Computed values

Task: estimate the LAK on r²SCAN geometries result for an O atom (bonded to 4 In; 3.50 Å from the defect) at interstitial H (charge +1; as a hydroxyl; nearest metals Ga at 2.4 Å, In at 2.6 Å, Zn at 3.2 Å, Zn at 3.4 Å and Ga at 3.8 Å) in amorphous InGaZnO4 of low density (5.24 g/cm³) (remark: such values missed their lab check; a learned potential made the glass; the structure isn't a minimum in HSE06).
Answer: C_Q (e²qQ/h) of ¹⁷O 1.27 MHz

Q: What does ωB97X-D3(BJ) give for gaseous WF4(OH) (name: tetrafluoro(hydroxo)tungsten)?
A: The zero-point energy correction is 0.633 eV, the lowest harmonic frequency is 135 cm⁻¹ and the harmonic wavenumber of the highest-frequency mode is 3759 cm⁻¹.